First-principles data

amorphous InGaZnO4, O atom (neighbours Ga at 1.90 Å (which has 5 O), In at 2.09 Å (6 O), In at 2.10 Å (5 O); 2.55 Å from the defect) at an O vacancy (charge +2; the missing O was bonded to 2 In and 1 Zn; nearest metals Zn at 2.1 Å, In at 2.2 Å, In at 2.4 Å, Ga at 3.1 Å and Ga at 3.4 Å), 1 eV broadening, energy scale calibrated to ZnO's measured peak by r2SCAN with a full core hole (remark: such values missed their lab check; a learned potential made the glass) -> oxygen K-edge photoabsorption onset (defined by σ reaching 0.25 Mb) 531.54 eV, O K-edge XAS intensity-weighted average energy (IWAE, 528–548 eV) 538.25 eV, O K-edge XAS peak position (1st of 2 peaks) 532.8 eV, O K-edge NEXAFS peak energy (2nd peak out of 2) 537.2 eV